Task: estimate the r2SCAN result for interstitially incorporated Ru in amorphous Zn2SiO4 (q = +4, average of the lowest-energy sites of the cells) (remark: this method missed its lab check; a learned potential made the glass).
Answer: minimum interatomic distance to Ru 1.89 Å

Q: What does r2SCAN give for one Ru interstitial in carbon-doped oxide (SiCOH) with a methyl-to-Si ratio of 1/3 (q = +1, average of the lowest-energy sites of the cells) (remark: this method missed its lab check; the glass is a bond-switching model)?
A: The minimum interatomic distance to Ru is 2.19 Å.

Task: estimate the PBEsol result for Ru_W at the 1/2⟨111⟩ edge dislocation in W in Im-3m (b = 1/2⟨111⟩, ξ ∥ ⟨112⟩, (110) glide plane, defect repeated periodically every 7.7 Å along the line).
Answer: dNN(Ru) at the dislocation core 2.47 Å, Löwdin charge on Ru at the dislocation core 0.15 e, distance r from the core center, most stable site 1.0 Å and excess Voronoi volume of the lowest-energy site, evaluated in the undecorated dislocation core -2.8 %

Q: What does PBEsol give for Ru_Al at the 1/2⟨110⟩ edge dislocation in Al in Fm-3m (b = 1/2⟨110⟩, ξ ∥ ⟨112⟩, (111) glide plane, defect repeated periodically every 9.8 Å along the line)?
A: The bulk value of the shortest Ru bond length is 2.75 Å and the Löwdin atomic charge on Ru (bulk) is 0.21 e.

Q: What does r2SCAN give for an excess Ru atom dissolved in P-doped SiO2 glass with P:Si of 1:8 (q = -1, average of the lowest-energy sites of the cells) (remark: this method missed its lab check; the glass is a bond-switching model)?
A: The minimum interatomic distance to Ru is 1.99 Å.

Q: What does r2SCAN give for interstitially incorporated Ru in amorphous AlN (q = +2, average of the lowest-energy sites of the cells) (remark: this method missed its lab check; a learned potential made the glass)?
A: The minimum interatomic distance to Ru is 1.96 Å.

Q: What does r2SCAN give for amorphous SiOCN with 11% H and one added Ru atom (q = +1, average of the lowest-energy sites of the cells) (remark: this method missed its lab check; the glass is a bond-switching model)?
A: The minimum interatomic distance to Ru is 2.07 Å.

Q: What does r2SCAN give for an extra ruthenium atom in H-free silicon oxycarbide glass containing 9% C (q = 0, average of the lowest-energy sites of the cells) (remark: this method missed its lab check; the glass is a bond-switching model)?
A: The minimum interatomic distance to Ru is 2.05 Å.

Q: What does r2SCAN give for interstitially incorporated Ru in amorphous HfSiO4 (q = +2, average of the lowest-energy sites of the cells) (remark: this method missed its lab check; a learned potential made the glass)?
A: The minimum interatomic distance to Ru is 2.05 Å.

Task: estimate the r2SCAN result for interstitially incorporated Ru in amorphous Si3N4 (q = +4, average of the lowest-energy sites of the cells) (remark: this method missed its lab check; a learned potential made the glass; charge or spin leaves the guest in some cells; the guest binds to a flaw of the glass in some cells).
Answer: minimum interatomic distance to Ru 1.96 Å